Simulation summary

At the VASP (PBE+U) level, 4-nm-thick Sr-doped Ga$_{19}$In$_{17}$N$_{36}$ shows an E$_t$ − E$_v$ of 0.7518 eV, a log10 of the trap-assisted (SRH) recombination lifetime of -8.40 s and a η$_{IQE}$ at 1000 A cm⁻² of 27.5 %.